We ran detailed balance with unit sticking on r2SCAN+rVV10//rev-vdW-DF2 on CH₃* on Rh(100) (remark: the same calculation in rev-vdW-DF2 missed its lab check on binding energies) and found that its log10(k_d/s⁻¹) for desorption at 200 °C is -6.3, its log10(k_d/s⁻¹) for desorption at 300 °C is -2.4 and its log10(k_d/s⁻¹) for desorption at 400 °C is 0.3.

We ran detailed balance with unit sticking on optB88-vdW//rev-vdW-DF2 on AlHBr₂ adsorbed on the ZrAl₃(110) surface, D0₂₃ structure, Al-terminated (remark: the same calculation in rev-vdW-DF2 missed its lab check on binding energies) and found that its log10(k_d/s⁻¹) for desorption at 200 °C is -6.4, its log10(k_d/s⁻¹) for desorption at 300 °C is -2.4 and its log10(k_d/s⁻¹) for desorption at 400 °C is 0.5.

We ran detailed balance with unit sticking on optB88-vdW//rev-vdW-DF2 on NiCp(NO) adsorbed on Al-terminated NiAl(100) (remark: the same calculation in rev-vdW-DF2 missed its lab check on binding energies; an adsorbate's ring lies on the surface, and has nearly left its metal) and found that its log10(k_d/s⁻¹) for desorption at 200 °C is -25.3, its log10(k_d/s⁻¹) for desorption at 300 °C is -17.7 and its log10(k_d/s⁻¹) for desorption at 400 °C is -12.4.

When SiBr₂I₂/Mo₅Si₃(110) (Si-terminated) is calculated with detailed balance with unit sticking on rev-vdW-DF2 (remark: this method missed its lab check on binding energies), the log10(k_d/s⁻¹) for desorption at 200 °C is -7.9, the log10(k_d/s⁻¹) for desorption at 300 °C is -3.5 and the log10(k_d/s⁻¹) for desorption at 400 °C is -0.4.

When AlCl₂F/Ni₂Al₃(10-11) (Al-terminated) is calculated with detailed balance with unit sticking on optB88-vdW//rev-vdW-DF2 (remark: the same calculation in rev-vdW-DF2 missed its lab check on binding energies), the log10(k_d/s⁻¹) for desorption at 200 °C is -10.7, the log10(k_d/s⁻¹) for desorption at 300 °C is -6.0 and the log10(k_d/s⁻¹) for desorption at 400 °C is -2.6.

When RuO₄ on Al/Ru-terminated RuAl(110) is calculated with detailed balance with unit sticking on RPBE//rev-vdW-DF2 (remark: the same calculation in rev-vdW-DF2 missed its lab check on binding energies), the log10(k_d/s⁻¹) for desorption at 200 °C is -25.9, the log10(k_d/s⁻¹) for desorption at 300 °C is -18.3 and the log10(k_d/s⁻¹) for desorption at 400 °C is -13.1.

We ran detailed balance with unit sticking on optB88-vdW//rev-vdW-DF2 on CH₃CHNCH₃ adsorbed on Al/Cu-terminated η2-CuAl (001) (b < c < a axis convention) (remark: the same calculation in rev-vdW-DF2 missed its lab check on binding energies) and found that its log10(k_d/s⁻¹) for desorption at 200 °C is -1.8, its log10(k_d/s⁻¹) for desorption at 300 °C is 1.7 and its log10(k_d/s⁻¹) for desorption at 400 °C is 4.1.